{"compound": "orthorhombic SrZnSb2", "space_group": "Pnma", "system": "r2SCAN-relaxed structure, b < c < a", "method": "r²SCAN", "remark": "without dispersion, so weakly bound layers or chains may lie too far apart; its Fermi surface is small, so slight doping could change this greatly", "ballistic conductance per area (across the (111) plane) [×10¹⁵ S/m²]": 0.0193}